At the BEEF-vdW on rev-vdW-DF2 geometries level, an ordered monolayer of the phosphonic acid C8H19O3P (R-PO(OH)2 → RPO3H* + H*, R = octyl, H* on a surface anion) on bare tetragonal SrTiO3(001), TiO2-ended (surface density 2.2 molecules per nm², 2 in each cell) (remark: this kind of calculation missed its lab check; such changes were mostly too negative) shows a work function shift ΔΦ on coating (vacuum-level step, excluding band bending) of -0.61 eV. At the ωB97X-D3(BJ) level, the gas-phase silylation MoHCp(CO)3 + SiH4 → MoH(SiH3)(CO)3 + CpH shows a H-C bond length in the second product (bond formed by the reaction) of 1.11 angstrom and a Mayer bond order between the newly bonded H and C atoms in the second product of 0.92. At the optB88-vdW//rev-vdW-DF2 level, the reaction Ta(CH3)3(NH)Cl2* + H* → Ta(CH3)2(NH)Cl2* + CH4* on N-terminated ε-TaN(10-11) (remark: the same calculation in rev-vdW-DF2 missed its lab check; the path may rise further; a lower path, on which other bonds change too, may exist; only an estimate, as no saddle converged) shows an activation barrier with respect to the separately adsorbed reactants of 1.73 eV. According to HSE06, B on Si's site with added H near the interface of pseudomorphic Si0.75Ge0.25 on Si(001) (3.4 Å into the Si0.75Ge0.25 from interface 1) (remark: one site in one model; a metastable level; the passivant doesn't stay bonded at the defect; its rebonding leaves an atom further out short of a bond; this method missed its lab check) has a thermodynamic charge transition level ε(-1/-2) referenced to the Si0.75Ge0.25 valence band maximum of 0.42 eV. According to HSE06, Hg on Al's site in alpha-Al2O3 (R-3c) (charge +1, spin 1, about C3 symmetry, nucleus: O with 3 Al at 1.84 to 1.97 Å and 1 Hg at 2.06 Å, 2.06 Å from the atom with the most spin, mean of 3 alike) has a ¹⁷O principal hyperfine coupling constant (smallest in magnitude) of 1.06 MHz, a ¹⁷O principal hyperfine coupling constant (middle by magnitude) of 1.18 MHz, a principal component of A(¹⁷O) with the largest absolute value of -57.6 MHz and a core correction A_1c to the ¹⁷O Fermi-contact hyperfine coupling of 16.1 MHz. At the DD-PBE0 on r²SCAN geometries level, Ni interstitial in hydrogenated amorphous silicon carbonitride (a-SiCN:H, 21 at.% H) (+1 charge state, Fermi level at the middle of the gap, averaged over supercells using the most stable site in each) (remark: not checked against measurements; the glass is a bond-switching model; the guest binds to a flaw of the glass in some cells; the glass settled further in some cells) shows an insertion energy relative to an isolated Ni atom of -2.57 eV. At the r²SCAN+rVV10 level, a loss peak (mostly the O-H stretch of hydrogen-bonded OH bonded to Si) in the infrared difference spectrum (after less before, reacting groups only, field normal to the surface, 20 cm-1 line width) of the step O-H* + (O)2Hf(C5H5)(NMe2)* → (O)3Hf(C5H5)* + HNMe2 (earlier: HfCp(NMe2)3 binds at O-H and loses NMe2 as HNMe2, then the grafted group loses NMe2 as HNMe2 to another O-H) on amorphous SiO2 with 4.1 OH/nm² (supercell cross-section 1.5 nm²) (remark: not checked against measurements; one small patch, and a learned potential made the glass; the product may have lower forms) shows an IR int. loss (normalized per cell, height-matched single line) of 22 km/mol. At the r²SCAN ΔSCF on HSE06 geometries level, a Si atom (bonded to 3 O at 1.63 to 1.65 Å and 1 Si at 2.38 Å; 2.2 Å from the defect's centre; 0.1 Å into the amorphous SiO2 from the interface) at a Si vacancy (charge 0; 2.0 Å into the Si0.75Ge0.25 from the interface) in a stack of SiO2/Si0.75Ge0.25(001) system with the in-plane lattice parameter fixed to that of Si (remark: atoms' shifts narrowly missed their lab check; one small model of the interface; the alloy is an ordered stand-in; atoms move off their sites; the frozen core made Si's shifts 12% too large in test molecules) shows a Si 2p CLS vs. the same atom with the defect absent of 0.89 eV. At the HSE06 level, the Ga–N complex (GaAs–NAs) in GaAs (charge -1, spin 1/2, about C1 symmetry, nucleus: Ga with 1 N at 2.07 Å, 1 Ga at 2.43 Å and 2 As at 2.56 to 2.59 Å, 2.43 Å from the atom with the most spin) (remark: the isotropic part lacks core polarization) shows a principal value of A(⁶⁹Ga) closest to zero of 63.7 MHz, a ⁶⁹Ga A-tensor eigenvalue of intermediate magnitude of 67.4 MHz and a principal value of A(⁶⁹Ga) with the greatest magnitude of 98.7 MHz. At the PW6B95-D3(BJ)//ωB97X-D3(BJ) level, the homogeneous gas reaction in which RhHCl2 and SiH4 swap ligands to yield RhH2Cl and SiH3Cl (remark: not checked against measurements) shows an enthalpy barrier at 298 K with respect to the free reactants on the triplet potential energy surface of 57.0 kJ/mol. At the r2SCAN level, C on the O site (CO) in MgO (spin-polarized, total moment 2 μB at charge state 0 and 1 μB at charge state -1) (remark: such values missed their lab check) shows an emission linewidth at 0 K for electron capture by the 0 charge state of 0.67 eV and an emission FWHM at 0 K for hole capture in charge state -1 of 0.65 eV. According to r²SCAN with semicore states, an O atom (bonded to 3 In and 1 Zn at 2.07 to 2.27 Å) in amorphous In-Zn oxide (In:Zn = 5:1) (defect-free, quenched sample 3) (remark: such values missed their lab check; a learned potential made the glass) has a ¹⁷O C_Q of 2.54 MHz. According to LDA, wz-GaN:Zn,Zr with 8.33% Zn and 8.33% Zr as percentages of all cation sites (-2% biaxially strained (0001) film, disorder represented by a single Ga40Zn4Zr4N48 SQS, concerted polarization flip through the flat-layered hexagonal structure) (remark: the same calculation in r2SCAN+rVV10 missed its lab check; real films switch at far lower fields) has an intrinsic coercive field from the maximum slope of the switching path, forward of 45.3 MV/cm and a theoretical intrinsic coercivity from the steepest slope of the polarization-reversal path, backward of 43.6 MV/cm. According to DD-r²SCAN, the N–Ta complex (NO–TaHf) in monoclinic HfO2 (oxygen site having 3 hafnium neighbours, mean distance 2.08 Å, excess of spin-up over spin-down worth 1 μB at charge +3 and 0 μB at charge +2, charge +3 relaxed to a metastable form) (remark: one charge is never the lowest (negative U); the pair isn't bound at some charges; such values missed their lab check) has an emission linewidth at 0 K for electron capture by the +3 charge state of 0.58 eV. According to PBEsol on HSE06 geometries, the Ge–F complex (Ge_Ga–F_i) in GaN (charge +1, spin 1/2, about C1 symmetry, nucleus: Ge with 4 N at 1.89 to 1.91 Å, part of the defect, 4.11 Å from the atom with the most spin) (remark: this charge is never the stable one) has a ⁷³Ge NQCC (eQV_zz/h) of -11.3 MHz and a Voronoi spin population of the atom of 0.000 electrons. At the ωB97M-V//ωB97X-D3(BJ) level, the gas-phase abstraction Mo(PhMe)2 + H → Mo(cyclo[C(CH2)CHCHCHCHCH])(PhMe) + H2 shows an Eckart-barrier tunneling enhancement factor at the highest saddle point at 100 °C of 4.5, an Eckart-barrier tunneling enhancement factor at the highest saddle point at 200 °C of 2.4, an Eckart-barrier tunneling enhancement factor at the highest saddle point at 300 °C of 1.8 and an Eckart-barrier tunneling enhancement factor at the highest saddle point at 400 °C of 1.5.